Relaxed structures from a DFT study of the gas-phase ligand exchange RhH(CO)4 + Zn(C2H5)2 → Rh(C2H5)(CO)4 + ZnH(C2H5)

They can include metastable forms and fragments. Learned potentials proposed many of the starting structures.

A free molecule (6 C, 5 H, 4 O and 1 Rh atoms, singlet), relaxed in ωB97X-D3(BJ):
16
pbc="F F F"
Rh -0.674 -0.489 0.581
C 0.546 1.071 -0.238
H -0.13 1.876 -0.565
H 1.149 1.48 0.587
C 1.456 0.66 -1.391
H 2.174 -0.122 -1.099
H 2.044 1.525 -1.747
H 0.891 0.275 -2.254
C 1.033 -1.349 1.018
O 2.045 -1.805 1.271
C -1.318 0.928 1.779
O -1.649 1.792 2.441
C -1.794 -1.917 1.336
O -2.438 -2.745 1.769
C -1.448 -0.585 -1.218
O -1.884 -0.595 -2.269
